compound  space group  method  result  measured
Sr2NiUO6  P21/c  r2SCAN+U+rVV10  calculated least direct gap 1.67 eV  -
Cu2HgGeSe3S  Cm  hybrid DFT (HSE06)  calculated least direct gap 0.62 eV  -
MgBe2Te3  Cc  hybrid DFT (HSE06)  calculated least direct gap 3.10 eV; calculated band gap with spin-orbit coupling 2.47 eV  -
monoclinic Na3GdI6  #5  hybrid DFT (HSE06)  calculated least direct gap 4.17 eV; calculated band gap with spin-orbit coupling 3.63 eV  -
orthorhombic Ra3Ti2O7  #42  hybrid DFT (HSE06)  calculated least direct gap 4.57 eV; calculated band gap with spin-orbit coupling 4.37 eV; density 7.97 g/cm³; energy above competing phases 42 meV/atom  -
orthorhombic AlTeI  #62  hybrid DFT (HSE06)  calculated least direct gap 3.02 eV  -
monoclinic Pb4SCl6  #8  hybrid DFT (HSE06)  calculated least direct gap 3.14 eV  Pb4SCl6 (Pb4SeBr6 type, Imm2): optical gap 2.5 eV (reflection spectra)
monoclinic CdSnSbAs  #9  hybrid DFT (HSE06)  calculated least direct gap 0.18 eV; calculated band gap with spin-orbit coupling 0.00 eV  -
orthorhombic Sr5Bi2O2  #46  hybrid DFT (HSE06)  calculated least direct gap 1.64 eV; calculated band gap with spin-orbit coupling 1.07 eV  -
tetragonal Ga2MoO6  #136  r2SCANh  calculated least direct gap 1.85 eV; calculated band gap with spin-orbit coupling 1.85 eV; density 5.99 g/cm³; energy above competing phases 79 meV/atom  -
triclinic Ge2Cl3F  #2  hybrid DFT (HSE06)  calculated least direct gap 4.57 eV  -
cubic BiRhS  #198  r2SCAN+rVV10  calculated least direct gap 0.95 eV  -
cubic BiRhTe  #198  hybrid DFT (HSE06)  calculated least direct gap 0.63 eV; calculated band gap with spin-orbit coupling 0.28 eV  -
tetragonal Al2SnSe  #122  hybrid DFT (HSE06)  calculated least direct gap 1.63 eV  -
monoclinic Ca2CrMoO6  #12  r2SCAN+U  calculated least direct gap 0.79 eV  -
NaSr3RuO6  R-3c  hybrid DFT (HSE06)  calculated least direct gap 2.93 eV; calculated band gap with spin-orbit coupling 2.84 eV  -